Calculated properties

HfZr2TiN4 in Pmm2
functional: mBEEF
N(E) within ~0.2 eV of EF: 0.362 states/eV per atom

1T-TiS2 in P-3m1, +2% uniaxial strain along [11-20]
functional: GFN1-xTB (tight binding)
remark: doubtful: it relaxed to a cell whose proportions differ from the given one's by over 8%
N(E) within ~0.2 eV of EF: 1.745 states/eV per atom
average band velocity magnitude at EF: 0.490 10⁵ m/s
energy relative to the unstrained structure: 2.352 meV per atom
uniaxial stress (+ tensile, − compressive): 1.834 GPa

Ga2AlN2As in Imm2
functional: GGA-PBEsol
N(E) within ~0.2 eV of EF: 0.069 states/eV per atom
Hill shear modulus: 70.16 GPa
polycrystalline Young's modulus (Hill): 177.9 GPa
Poisson's ratio (Voigt–Reuss–Hill average): 0.268
Vickers hardness HV from an empirical formula: 10.60 GPa
polycrystalline longitudinal sound velocity: 6.498 km/s

TiNiZnIn in No. 216
functional: BEEF-vdW
N(E) within ~0.2 eV of EF: 0.567 states/eV per atom
average band velocity magnitude at EF: 3.628 10⁵ m/s

ZrTiTe4 in No. 10
functional: rev-vdW-DF2
remark: doubtful
N(E) within ~0.2 eV of EF: 0.369 states/eV per atom

HfInSe2 in R-3m
functional: HSE
N(E) within ~0.2 eV of EF: 0.361 states/eV per atom
average band velocity magnitude at EF: 6.707 10⁵ m/s

Sn3Ge4C in P3m1, -1% uniaxial strain along [0001]
functional: revTPSS
N(E) within ~0.2 eV of EF: 0.127 states/eV per atom

ZrWNb2 in No. 225, on the lattice of ZrWMo2
functional: DFT-LDA
N(E) within ~0.2 eV of EF: 1.162 states/eV per atom
average band velocity magnitude at EF: 5.477 10⁵ m/s

Y3PdAg2 in No. 123
functional: r²SCAN
N(E) within ~0.2 eV of EF: 0.673 states/eV per atom
free-carrier plasma energy averaged over all directions: 5.241 eV
ħω_p,ab: 5.370 eV
bare c-axis plasma frequency ωp,c: 4.973 eV
product of resistivity and electron mean free path, averaged over directions: 11.11 10⁻¹⁶ Ω m²
ρλ figure of merit for basal-plane transport: 10.55 10⁻¹⁶ Ω m²

Lu3N2 in R-3m
functional: HSE
N(E) within ~0.2 eV of EF: 0.469 states/eV per atom

SrCaIr4Ge4 in Cmmm, +1% biaxial strain in the (001) plane
functional: PBEsol+SOC
N(E) within ~0.2 eV of EF: 0.279 states/eV per atom

Au in No. 166
functional: GGA-PBEsol
N(E) within ~0.2 eV of EF: 0.291 states/eV per atom
average band velocity magnitude at EF: 12.67 10⁵ m/s
free-carrier plasma energy averaged over all directions: 8.679 eV
ħω_p,ab: 8.708 eV
bare c-axis plasma frequency ωp,c: 8.621 eV
product of resistivity and electron mean free path, averaged over directions: 8.509 10⁻¹⁶ Ω m²
experimental value: Au (Fm-3m): plasma energy 9 eV (Drude, interband term separate), plasma energy 8.89 eV (Drude fit to optical data), plasma energy 8.7 eV

Sc2Ru4ZnGa in P4/mmm
functional: r²SCAN
N(E) within ~0.2 eV of EF: 1.045 states/eV per atom

Ni6In2C in No. 225
functional: GGA-PBEsol
N(E) within ~0.2 eV of EF: 0.657 states/eV per atom
Hill shear modulus: 55.68 GPa
polycrystalline Young's modulus (Hill): 151.8 GPa
stiffness matrix element C11: 239.6 GPa
stiffness matrix element C12: 158.3 GPa
stiffness matrix element C44: 68.78 GPa

Cu2Al3 in No. 164, on the lattice of Ru2Al3
functional: optPBE-vdW
N(E) within ~0.2 eV of EF: 0.327 states/eV per atom

CaZrGa in No. 129
functional: GGA-PBEsol
N(E) within ~0.2 eV of EF: 0.792 states/eV per atom
Hill shear modulus: 23.84 GPa
polycrystalline Young's modulus (Hill): 61.88 GPa
stiffness matrix element C11: 84.71 GPa
stiffness matrix element C12: 22.27 GPa
stiffness matrix element C13: 41.86 GPa

GeSe2 in No. 186, -4.5% biaxial strain in the (0001) plane
functional: rVV10
N(E) within ~0.2 eV of EF: 0.377 states/eV per atom
energy relative to the unstrained structure: 28.80 meV per atom
avg. in-plane stress (+ = tension): -5.067 GPa

Cs2AuCdI in No. 129
functional: rMS-RPBEl
N(E) within ~0.2 eV of EF: 0.269 states/eV per atom

ZrNi4Ag in F-43m, +2.4% biaxial strain in the (001) plane, other dimensions held
functional: r²SCAN
N(E) within ~0.2 eV of EF: 0.656 states/eV per atom
free-carrier plasma energy averaged over all directions: 3.538 eV
ħω_p,ab: 3.504 eV
bare c-axis plasma frequency ωp,c: 3.606 eV
product of resistivity and electron mean free path, averaged over directions: 12.85 10⁻¹⁶ Ω m²
ρλ figure of merit for basal-plane transport: 13.01 10⁻¹⁶ Ω m²

ScAgGa in No. 187, -0.75% uniaxial strain along [1-100]
functional: DFT-LDA
N(E) within ~0.2 eV of EF: 0.720 states/eV per atom
average band velocity magnitude at EF: 4.294 10⁵ m/s
energy relative to the unstrained structure: 0.534 meV per atom
uniaxial stress (+ tensile, − compressive): -1.326 GPa

Ti3MoC3N in No. 160
functional: r²SCAN
N(E) within ~0.2 eV of EF: 0.368 states/eV per atom

WRhPtNi in I-4m2
functional: HSE
N(E) within ~0.2 eV of EF: 0.373 states/eV per atom
average band velocity magnitude at EF: 6.253 10⁵ m/s

Y2LaInO in No. 123, on the lattice of Y2ScInO
functional: GGA-PBEsol
N(E) within ~0.2 eV of EF: 0.461 states/eV per atom
free-carrier plasma energy averaged over all directions: 4.217 eV
ħω_p,ab: 4.334 eV
bare c-axis plasma frequency ωp,c: 3.972 eV
product of resistivity and electron mean free path, averaged over directions: 15.66 10⁻¹⁶ Ω m²
ρλ figure of merit for basal-plane transport: 14.69 10⁻¹⁶ Ω m²

AgCu6Ge in No. 187
functional: HISS
N(E) within ~0.2 eV of EF: 0.211 states/eV per atom

RuRh3 in No. 187
functional: r2SCAN+SOC
N(E) within ~0.2 eV of EF: 1.312 states/eV per atom

TiWSi in I4mm
functional: r²SCAN
N(E) within ~0.2 eV of EF: 0.422 states/eV per atom
average band velocity magnitude at EF: 3.911 10⁵ m/s
free-carrier plasma energy averaged over all directions: 3.655 eV
ħω_p,ab: 3.410 eV
bare c-axis plasma frequency ωp,c: 4.100 eV
product of resistivity and electron mean free path, averaged over directions: 17.30 10⁻¹⁶ Ω m²

CaVSb2 in R3m
functional: GGA-PBEsol
remark: doubtful: it relaxed to a cell whose proportions differ from the given one's by over 8%
N(E) within ~0.2 eV of EF: 0.873 states/eV per atom
average band velocity magnitude at EF: 2.556 10⁵ m/s
spin polarization P close to the Fermi level: 71.37 %
Hill shear modulus: 14.66 GPa
polycrystalline Young's modulus (Hill): 40.57 GPa
stiffness matrix element C11: 65.43 GPa

Li5Cu in No. 123
functional: optB88-vdW
remark: doubtful: it relaxed to a cell whose proportions differ from the given one's by over 8%
N(E) within ~0.2 eV of EF: 0.421 states/eV per atom

TiWPt6 in No. 187
functional: r²SCAN
N(E) within ~0.2 eV of EF: 0.545 states/eV per atom

CdO in Fm-3m
functional: vdW-DF-cx
N(E) within ~0.2 eV of EF: 0.235 states/eV per atom
average band velocity magnitude at EF: 2.357 10⁵ m/s

TiAuIn2 in No. 123
functional: MS2
N(E) within ~0.2 eV of EF: 0.540 states/eV per atom
average band velocity magnitude at EF: 4.506 10⁵ m/s

TiV in No. 11
functional: HSE
N(E) within ~0.2 eV of EF: 1.095 states/eV per atom
average band velocity magnitude at EF: 2.722 10⁵ m/s